Simulation summary

Q: What does r2SCAN meta-GGA give for AuRuLa₂ (space group #38)?
A: The 11 component of the elastic stiffness tensor in Voigt notation is 82.3 GPa, the 12 component of the elastic stiffness tensor in Voigt notation is 60.4 GPa, the 13 component of the elastic stiffness tensor in Voigt notation is 53.7 GPa, the 22 component of the elastic stiffness tensor in Voigt notation is 91.7 GPa, the 23 component of the elastic stiffness tensor in Voigt notation is 43.7 GPa and the 33 component of the elastic stiffness tensor in Voigt notation is 99.3 GPa.

Q: What does r2SCAN+rVV10 give for AgAlTeS (space group Cc)?
A: The 11 component of the elastic stiffness tensor in Voigt notation is 84.8 GPa, the 12 component of the elastic stiffness tensor in Voigt notation is 39.3 GPa, the 13 component of the elastic stiffness tensor in Voigt notation is 51.3 GPa, the 22 component of the elastic stiffness tensor in Voigt notation is 87.4 GPa, the 23 component of the elastic stiffness tensor in Voigt notation is 53.1 GPa and the 33 component of the elastic stiffness tensor in Voigt notation is 70.5 GPa.

Task: estimate the r2SCAN meta-GGA result for Au₅La₄Ca (space group #123).
Answer: 11 component of the elastic stiffness tensor in Voigt notation 92.8 GPa, 12 component of the elastic stiffness tensor in Voigt notation 49.4 GPa, 13 component of the elastic stiffness tensor in Voigt notation 50.4 GPa, 33 component of the elastic stiffness tensor in Voigt notation 97.4 GPa, 44 component of the elastic stiffness tensor in Voigt notation 20.0 GPa and 66 component of the elastic stiffness tensor in Voigt notation 23.2 GPa

Q: What does r2SCAN+U give for Mn₄NiO₈ (space group #12)?
A: The 44 component of the elastic stiffness tensor in Voigt notation is 98.1 GPa, the 55 component of the elastic stiffness tensor in Voigt notation is 27.3 GPa, the 66 component of the elastic stiffness tensor in Voigt notation is 38.7 GPa, the 15 component of the elastic stiffness tensor in Voigt notation is 2.5 GPa, the 25 component of the elastic stiffness tensor in Voigt notation is 2.1 GPa and the 35 component of the elastic stiffness tensor in Voigt notation is 2.7 GPa.

Task: estimate the r2SCAN+rVV10 result for SbAsS₃ (space group #62) (remark: elastically unstable).
Answer: 11 component of the elastic stiffness tensor in Voigt notation 37.7 GPa, 12 component of the elastic stiffness tensor in Voigt notation 23.6 GPa, 13 component of the elastic stiffness tensor in Voigt notation 16.4 GPa, 22 component of the elastic stiffness tensor in Voigt notation 101 GPa, 23 component of the elastic stiffness tensor in Voigt notation 14.3 GPa and 33 component of the elastic stiffness tensor in Voigt notation 26.0 GPa

Task: estimate the r2SCAN meta-GGA result for Ir₃MgLa₅O₁₆ (space group #2).
Answer: 44 component of the elastic stiffness tensor in Voigt notation 70.4 GPa, 55 component of the elastic stiffness tensor in Voigt notation 74.1 GPa, 66 component of the elastic stiffness tensor in Voigt notation 73.3 GPa, 14 component of the elastic stiffness tensor in Voigt notation 2.4 GPa, 15 component of the elastic stiffness tensor in Voigt notation 7.5 GPa and 16 component of the elastic stiffness tensor in Voigt notation -13.6 GPa

Task: estimate the r2SCAN meta-GGA result for BaPd2Pt (space group R-3m).
Answer: 11 component of the elastic stiffness tensor in Voigt notation 131 GPa, 12 component of the elastic stiffness tensor in Voigt notation 93.4 GPa, 13 component of the elastic stiffness tensor in Voigt notation 75.7 GPa, 33 component of the elastic stiffness tensor in Voigt notation 176 GPa, 44 component of the elastic stiffness tensor in Voigt notation 38.2 GPa and 14 component of the elastic stiffness tensor in Voigt notation 11.7 GPa

Q: What does r2SCAN meta-GGA give for InPt₃Mg₂ (space group #65)?
A: The 44 component of the elastic stiffness tensor in Voigt notation is 81.2 GPa, the 55 component of the elastic stiffness tensor in Voigt notation is 79.0 GPa and the 66 component of the elastic stiffness tensor in Voigt notation is 96.4 GPa.

Q: What does r2SCAN+U give for Ca2TiVO6 (space group P21/c)?
A: The 44 component of the elastic stiffness tensor in Voigt notation is 118 GPa, the 55 component of the elastic stiffness tensor in Voigt notation is 104 GPa, the 66 component of the elastic stiffness tensor in Voigt notation is 117 GPa, the 15 component of the elastic stiffness tensor in Voigt notation is 7.6 GPa, the 25 component of the elastic stiffness tensor in Voigt notation is -0.4 GPa and the 35 component of the elastic stiffness tensor in Voigt notation is 0.9 GPa.

Task: estimate the r2SCAN meta-GGA result for CeSrN₂ (space group #166).
Answer: 11 component of the elastic stiffness tensor in Voigt notation 232 GPa, 12 component of the elastic stiffness tensor in Voigt notation 96.1 GPa, 13 component of the elastic stiffness tensor in Voigt notation 65.0 GPa, 33 component of the elastic stiffness tensor in Voigt notation 209 GPa, 44 component of the elastic stiffness tensor in Voigt notation 55.1 GPa and 14 component of the elastic stiffness tensor in Voigt notation -11.2 GPa

Q: What does r2SCAN+U give for CrNa₂H₂F₈ (space group #12)?
A: The 44 component of the elastic stiffness tensor in Voigt notation is 17.4 GPa, the 55 component of the elastic stiffness tensor in Voigt notation is 25.3 GPa, the 66 component of the elastic stiffness tensor in Voigt notation is 19.1 GPa, the 15 component of the elastic stiffness tensor in Voigt notation is -3.9 GPa, the 25 component of the elastic stiffness tensor in Voigt notation is -3.9 GPa and the 35 component of the elastic stiffness tensor in Voigt notation is -0.1 GPa.

Task: estimate the r2SCAN meta-GGA result for AgRhSnS4 (space group Imma).
Answer: 11 component of the elastic stiffness tensor in Voigt notation 135 GPa, 12 component of the elastic stiffness tensor in Voigt notation 54.2 GPa, 13 component of the elastic stiffness tensor in Voigt notation 68.7 GPa, 22 component of the elastic stiffness tensor in Voigt notation 142 GPa, 23 component of the elastic stiffness tensor in Voigt notation 71.7 GPa and 33 component of the elastic stiffness tensor in Voigt notation 119 GPa

Task: estimate the r2SCAN meta-GGA result for AuAgF₂ (space group #166).
Answer: 11 component of the elastic stiffness tensor in Voigt notation 53.3 GPa, 12 component of the elastic stiffness tensor in Voigt notation 43.7 GPa, 13 component of the elastic stiffness tensor in Voigt notation 78.6 GPa, 33 component of the elastic stiffness tensor in Voigt notation 270 GPa, 44 component of the elastic stiffness tensor in Voigt notation 0.0 GPa and 14 component of the elastic stiffness tensor in Voigt notation -0.3 GPa

Q: What does r2SCAN meta-GGA give for NiFe₂P (space group #82)?
A: The 11 component of the elastic stiffness tensor in Voigt notation is 260 GPa, the 12 component of the elastic stiffness tensor in Voigt notation is 166 GPa, the 13 component of the elastic stiffness tensor in Voigt notation is 119 GPa, the 33 component of the elastic stiffness tensor in Voigt notation is 297 GPa, the 44 component of the elastic stiffness tensor in Voigt notation is 78.3 GPa and the 66 component of the elastic stiffness tensor in Voigt notation is 79.5 GPa.

Q: What does r2SCAN meta-GGA give for Al₁₄GaMg (space group #38)?
A: The 44 component of the elastic stiffness tensor in Voigt notation is 34.9 GPa, the 55 component of the elastic stiffness tensor in Voigt notation is 17.5 GPa and the 66 component of the elastic stiffness tensor in Voigt notation is 18.3 GPa.

Q: What does r2SCAN meta-GGA give for InCu₃Ba₂Ge₄ (space group #115)?
A: The 11 component of the elastic stiffness tensor in Voigt notation is 109 GPa, the 12 component of the elastic stiffness tensor in Voigt notation is 40.4 GPa, the 13 component of the elastic stiffness tensor in Voigt notation is 50.4 GPa, the 33 component of the elastic stiffness tensor in Voigt notation is 96.4 GPa, the 44 component of the elastic stiffness tensor in Voigt notation is 51.6 GPa and the 66 component of the elastic stiffness tensor in Voigt notation is 35.1 GPa.